First-principles data

HSE06 hybrid DFT predicts that beta-Ga2Se3 (space group Cc) has a calculated least direct gap of 2.11 eV and a calculated band gap with spin-orbit coupling of 2.05 eV. In experiments on it, the band gap is 1.98 eV (β, 300 K, electrical) and the band gap is 1.98 eV (β, 300 K, indirect, optical absorption).